Calculated properties

crystal, symmetry, case, method, remark, result
diniobium nitride, No. 162, "vacancy-mediated migration of ruthenium, substituting for Nb, as a complex with a vacant Nb site", optB86b-vdW on r²SCAN geometries, not checked against measurements; a structure wasn't relaxed in its final electronic state; activation energies built on it missed their lab check, "in-plane migration barrier, (001) plane 2.99 eV; upper limit on the migration energy for diffusion in all three dimensions 3.59 eV; E_saddle,max (solute hops) − E_min (solute–vacancy pair) 2.99 eV"
Si in place of one Al atom 2.8 Å below the Al-terminated RuAl(100) surface, -, -, rev-vdW-DF2, this method missed its lab check on pure metals, formation energy of substitutional Si on the Al site (referenced to the elemental solids) -0.16 eV; segregation energy ΔE_seg referenced to a like site 5.8 Å beneath the surface (negative values favour this site) 0.20 eV
a free-standing (001) film of 6 cation layers cut from polar orthorhombic (Pca21) ZrO2, -, "polar axis c, 1×2 cell, with 3 × (F⁻ added on the positive face and O replaced by F on the negative face) per 53 Å² cell", PBEsol on r²SCAN+rVV10 geometries, "not checked against measurements; includes the effect of the field from its faces' net charge; rough, as the bare film leaves this phase", "energy of reaction of HF with the clean slab to give surface charges and H2O, per charge pair (negative if downhill) -2.513 eV"
N_O in amorphous In-Ga-Zn-O (In:Ga:Zn = 3:2:1), -, "O position, pre-defect bond distances (Å): 1.88 (Ga), 1.98 (Zn), 2.36 (In), 2.58 (In)", HSE06, "a learned potential made the glass; not checked against measurements, and a related check on crystals missed; a single hole may be bound too weakly; one site in one model", correlation energy U -0.25 eV